Simulation summary

With r2SCAN+rVV10, we obtain for Al₂₄.₇Zr₁₂.₇O₆₂.₅ glass (remark: a learned potential made the glass; this method failed its lab check; its conductivities tend to be low) a κAF at room temperature of 1.15 W/(m·K) and a thermal diffusivity (300 K) of 0.464 mm²/s.
Calculations on amorphous In62Ge18Sn13Zn7 oxide with r2SCAN+rVV10 (remark: a learned potential made the glass; this method failed its lab check; its conductivities tend to be low) yield a κAF at room temperature of 0.737 W/(m·K) and a thermal diffusivity (300 K) of 0.299 mm²/s.
Calculations on In₁₉.₂Hf₉.₂Zn₅.₄Sn₄.₆O₆₁.₇ glass with r2SCAN+rVV10 (remark: a learned potential made the glass; this method failed its lab check; its conductivities tend to be low) yield a κAF at room temperature of 0.793 W/(m·K) and a thermal diffusivity (300 K) of 0.315 mm²/s.
Calculations on AsTeSe glass (atomic ratio As:Te:Se = 37:17:46) with r2SCAN+rVV10 (remark: a learned potential made the glass; this method failed its lab check; its conductivities tend to be low) yield a κAF at room temperature of 0.143 W/(m·K) and a thermal diffusivity (300 K) of 0.109 mm²/s.
Calculations on amorphous In50Ga31W19 oxide with r2SCAN+rVV10 (remark: a learned potential made the glass; this method failed its lab check; its conductivities tend to be low) yield a κAF at room temperature of 0.667 W/(m·K) and a thermal diffusivity (300 K) of 0.282 mm²/s.
Calculations on In₁₄Sn₁₃.₂Al₆.₆Hf₂.₉O₆₃.₂ glass with r2SCAN+rVV10 (remark: a learned potential made the glass; this method failed its lab check; its conductivities tend to be low) yield a κAF at room temperature of 0.822 W/(m·K) and a thermal diffusivity (300 K) of 0.326 mm²/s.
Calculations on In₃₂.₃W₄.₈O₆₂.₉ glass with r2SCAN+rVV10 (remark: a learned potential made the glass; this method failed its lab check; its conductivities tend to be low) yield a κAF at room temperature of 0.745 W/(m·K) and a thermal diffusivity (300 K) of 0.304 mm²/s.
With r2SCAN+rVV10, we obtain for Ti₁₉Ta₇.₇Pb₄Si₂.₇O₆₆.₆ glass (remark: a learned potential made the glass; this method failed its lab check; its conductivities tend to be low) a κAF at room temperature of 0.847 W/(m·K) and a thermal diffusivity (300 K) of 0.354 mm²/s.
Calculations on GeSeS glass (atomic ratio Ge:Se:S = 48:32:20) with r2SCAN+rVV10 (remark: a learned potential made the glass; this method failed its lab check; its conductivities tend to be low) yield a κAF at room temperature of 0.208 W/(m·K) and a thermal diffusivity (300 K) of 0.137 mm²/s.
Calculations on GeSiSbS glass (atomic ratio Ge:Si:Sb:S = 50:11:9:30) with r2SCAN+rVV10 (remark: a learned potential made the glass; this method failed its lab check; its conductivities tend to be low) yield a κAF at room temperature of 0.237 W/(m·K) and a thermal diffusivity (300 K) of 0.156 mm²/s.
With r2SCAN+rVV10, we obtain for Hf₂₄.₉Al₁₀.₂O₆₅ glass (remark: a learned potential made the glass; this method failed its lab check; its conductivities tend to be low) a κAF at room temperature of 0.856 W/(m·K) and a thermal diffusivity (300 K) of 0.336 mm²/s.
With r2SCAN+rVV10, we obtain for amorphous Ta56Ga30Hf14 oxide (remark: a learned potential made the glass; this method failed its lab check; its conductivities tend to be low) a κAF at room temperature of 0.662 W/(m·K) and a thermal diffusivity (300 K) of 0.294 mm²/s.
Calculations on Si₂₃La₁₂.₄O₆₄.₆ glass with r2SCAN+rVV10 (remark: a learned potential made the glass; this method failed its lab check; its conductivities tend to be low) yield a κAF at room temperature of 0.634 W/(m·K) and a thermal diffusivity (300 K) of 0.325 mm²/s.
With r2SCAN+rVV10, we obtain for Ta₁₂.₉Hf₈.₅Zr₈.₅Al₁.₆O₆₈.₆ glass (remark: a learned potential made the glass; this method failed its lab check; its conductivities tend to be low) a κAF at room temperature of 0.832 W/(m·K) and a thermal diffusivity (300 K) of 0.341 mm²/s.
With r2SCAN+rVV10, we obtain for SiN:H glass (50 at.% Si, 39 at.% N and 11 at.% H, mass density 2.552 g cm⁻³) (remark: a learned potential made the glass; this method failed its lab check; its conductivities tend to be low) a κAF at room temperature of 0.953 W/(m·K) and a thermal diffusivity (300 K) of 0.505 mm²/s.
Calculations on Hf₂₆.₉Ta₅.₅O₆₇.₆ glass with r2SCAN+rVV10 (remark: a learned potential made the glass; this method failed its lab check; its conductivities tend to be low) yield a κAF at room temperature of 0.814 W/(m·K) and a thermal diffusivity (300 K) of 0.325 mm²/s.
With r2SCAN+rVV10, we obtain for amorphous Sn71Si29 oxide (remark: a learned potential made the glass; this method failed its lab check; its conductivities tend to be low) a κAF at room temperature of 0.636 W/(m·K) and a thermal diffusivity (300 K) of 0.288 mm²/s.
Calculations on Hf₁₇Ti₁₁.₇Zr₄.₇O₆₆.₇ glass with r2SCAN+rVV10 (remark: a learned potential made the glass; this method failed its lab check; its conductivities tend to be low) yield a κAF at room temperature of 0.898 W/(m·K) and a thermal diffusivity (300 K) of 0.347 mm²/s.
With r2SCAN+rVV10, we obtain for amorphous As14Te74Se12 (remark: a learned potential made the glass; this method failed its lab check; its conductivities tend to be low) a κAF at room temperature of 0.139 W/(m·K) and a thermal diffusivity (300 K) of 0.121 mm²/s.
Calculations on amorphous As33Sb26Se41 with r2SCAN+rVV10 (remark: a learned potential made the glass; this method failed its lab check; its conductivities tend to be low) yield a κAF at room temperature of 0.155 W/(m·K) and a thermal diffusivity (300 K) of 0.114 mm²/s.
Calculations on GeAsSe glass (atomic ratio Ge:As:Se = 22:44:34) with r2SCAN+rVV10 (remark: a learned potential made the glass; this method failed its lab check; its conductivities tend to be low) yield a κAF at room temperature of 0.167 W/(m·K) and a thermal diffusivity (300 K) of 0.117 mm²/s.
Calculations on Al₂₅.₁Si₁₂.₄O₆₂.₅ glass with r2SCAN+rVV10 (remark: a learned potential made the glass; this method failed its lab check; its conductivities tend to be low) yield a κAF at room temperature of 1.16 W/(m·K) and a thermal diffusivity (300 K) of 0.531 mm²/s.
Calculations on Zr₃₀.₉La₅.₅O₅₀.₉N₁₂.₇ glass with r2SCAN+rVV10 (remark: a learned potential made the glass; this method failed its lab check; its conductivities tend to be low) yield a κAF at room temperature of 0.918 W/(m·K) and a thermal diffusivity (300 K) of 0.388 mm²/s.
With r2SCAN+rVV10, we obtain for SiCN:H glass (47 at.% Si, 6 at.% C, 18 at.% N and 29 at.% H, mass density 2.487 g cm⁻³) (remark: a learned potential made the glass; this method failed its lab check; its conductivities tend to be low) a κAF at room temperature of 0.789 W/(m·K) and a thermal diffusivity (300 K) of 0.391 mm²/s.